First-principles data

Compound	Symmetry	Method	Result
ZrHfSr2O6	I4/m, #87	r2SCAN meta-GGA	volume 13.8 Å³ per atom
ScBN2	I-42d, #122	r2SCAN meta-GGA	calculated band gap 1.48 eV